Simulation summary

NaO2 in Pa-3, (110) surface, 7.7 Å film
functional: PBEsol
remark: doubtful: the cells may be in different spin or electronic states, so their differences needn't come from the stated change
specific surface energy: 0.04 J m-2

PtPd5ScLaSi in Cm, monoclinic
functional: SevenNet-l3i5 (machine-learned potential)
Debye temperature derived from elastic moduli: 213.4 K

Cd7ZnS8 in Amm2, Se substituting for S (site 1 of 6), 1 in 16
functional: HSE06
computed maximum bandgap in the neighbourhood of the Fermi energy: 2.121 eV
computed energy gap between occupied and unoccupied states: 2.121 eV

TaSr2O4 in I4/mmm, tetragonal
functional: r2SCAN+D3(BJ)-ATM
V/N: 14.4 Å3/atom

TaS5 in P21/m, monoclinic, atomically thin sheet, 1-layer slab
functional: LDA
remark: doubtful: it includes the strain energy of another functional's geometry
E_form: -0.60 eV atom⁻¹

Ga4PSb3 in R3m, rhombohedral, Mg_Ga center (site 1 of 4), sublattice concentration 1/16
functional: SG4
near-Fermi-level density of states (DOS, window half-width ≈ 0.4 eV): 0.137 states/eV per atom

Al3Fe4V in P4/mmm, tetragonal, neutral v_V center, 32 atoms/cell
functional: PBEsol+DMFT
largest local d moment surviving at long times in the paramagnet: 0.623 μB
largest instantaneous d-shell magnetic moment: 1.841 μB

In6Ni in P4/mmm, tetragonal, Al_In center (site 3 of 3), sublattice concentration 1/24
functional: r2SCAN
near-Fermi-level density of states (DOS, window half-width ≈ 0.4 eV): 0.476 states/eV per atom

GaRhMg2 in P63/mmc, hexagonal, Si_Ga center, sublattice concentration 1/8
functional: r2SCAN
near-Fermi-level density of states (DOS, window half-width ≈ 0.4 eV): 0.478 states/eV per atom

ZrSc5P6(010) in C2/m, monoclinic, film thickness 11.1 Å
functional: vdW-DF-cx
near-Fermi-level density of states (DOS, window half-width ≈ 0.2 eV): 0.260 states/eV per atom

Sr2Pd in I4/mcm, (100) surface, 3.7 Å film
functional: r2SCAN
workfunction: 2.40 eV

La3B2N4(100) in Immm, orthorhombic, film thickness 3.6 Å
functional: r2SCAN+SOC
specific surface energy: 1.03 J m-2

Pb5S2SeTe2 in C2/m, (010) surface, 8.7 Å film
functional: HSE06
EA: 3.34 eV

SrFeO2Cl in C2/m, (110) surface, 10.8 Å film
functional: r2SCAN
remark: not the ground state
specific surface energy: 0.76 J m-2

SnInLaCa in F-43m, cubic, neutral Sn_i center, 32-atom host supercell, chemical potentials taken from the elemental phases
functional: HSE06
remark: doubtful: it includes the strain energy of another functional's geometry
formation energy: 0.89 eV

InCa3NSb2 in Immm, orthorhombic, Si_Sb center, sublattice concentration 1/10
functional: PBEsol
near-Fermi-level density of states (DOS, window half-width ≈ 0.4 eV): 0.275 states/eV per atom

Ag4Au, (001)-oriented film, slab thickness ca. 10 Å, Miller indices {100} in the underlying cubic lattice, Li substitution at the outermost Ag positions
functional: r2SCAN
workfunction: 2.87 eV

Hf2MoPd in P4/mmm
functional: PET-OMat-S (machine-learned potential)
remark: without LO-TO splitting
highest-frequency Γ mode without LO–TO splitting: 196 cm-1

HgAsP(11-20) in P3m1, trigonal, film thickness 7.0 Å
functional: r2SCAN
remark: doubtful: it includes the strain energy of another functional's geometry
specific surface energy: 0.41 J m-2

Ti2Hf3S4Se6 in Cm, monoclinic, atomically thin sheet, 1-layer slab
functional: r2SCAN+D3(BJ)
mean distance to the closest neighbouring atom: 2.530 angstrom
out-of-plane distance between the outermost atoms: 3.215 angstrom
a-axis lattice constant: 3.631 angstrom
cell parameter along the b axis: 31.39 angstrom

NaGeBiTe3 in P3m1, trigonal
functional: r2SCAN
E_form: -0.42 eV atom⁻¹

AlZnY2 in Amm2, orthorhombic, neutral Y_i center, 24 atoms/cell
functional: HSE06
near-Fermi-level density of states (DOS, window half-width ≈ 0.4 eV): 0.644 states/eV per atom

Al2PtBa(11-20) in R3m, rhombohedral, film thickness 6.5 Å
functional: PBEsol
specific surface energy: 0.95 J m-2

Sr3TiO5 in I4/mcm, Zr substituting for Ti, 1 in 4
functional: r2SCAN50
computed maximum bandgap in the neighbourhood of the Fermi energy: 7.860 eV
computed energy gap between occupied and unoccupied states: 7.860 eV